compound; case; theory; remark; result
Si; C_i–As_Si complex, charge 0, spin 1/2, about Cs symmetry, nucleus: As with 1 C at 1.90 Å and 2 Si at 2.34 Å, part of the defect, 1.9 Å from the atom with the most spin; HSE06; sensitive to the k-mesh; "C_Q(⁷⁵As) -102 MHz; asymmetry parameter η 0.64; Voronoi spin population of the atom -0.006 electrons; s contribution to the site's PAW-sphere spin magnetisation -0.002 electrons; p-orbital spin population in the atom's PAW sphere -0.016 electrons; integrated d spin density inside the atomic PAW sphere 0.009 electrons"
GaAs; Cl_As center, charge +1, spin 1/2, about C3v symmetry, nucleus: As with 4 Ga at 2.44 to 2.45 Å, 10.19 Å from the atom with the most spin, mean of 3 alike; DD-PBE0 on HSE06 geometries; this charge is never the stable one; "C_Q(⁷⁵As) -3.68 MHz; Voronoi spin population of the atom 0.003 electrons"
low quartz (SiO2); C_O–As_Si complex, charge 0, spin 1/2, about C1 symmetry, nucleus: As with 2 O at 1.79 to 1.80 Å and 1 C at 1.89 Å, part of the defect, 1.89 Å from the atom with the most spin; PBEsol on HSE06 geometries; -; "C_Q(⁷⁵As) -277 MHz; Voronoi spin population of the atom 0.029 electrons"